Task: estimate the PET-OMat-S (machine-learned potential) result for CaCl₆KSb [P312].
Answer: frequency of the lowest Γ-point optical mode (negative values denote imaginary frequencies) 40.79 cm^-1

Task: estimate the rev-vdW-DF2 result for PtSSe [P2/m] (67% unlike-species pairs, P2/m ordering).
Answer: atomic volume 20.5 Å3/atom

Q: What does r2SCAN give for AlB2-type TaB2 [P6/mmm] (on the lattice of MoB2)?
A: The Debye characteristic temperature from elastic data is 667.4 K.
When unstrained TaB2 (P6/mmm) is measured, the Debye temperature is 545 K.

Task: estimate the r2SCAN result for Ag₂GeHgSe₂Te₂ [Ama2].
Answer: formation enthalpy -0.10 eV/atom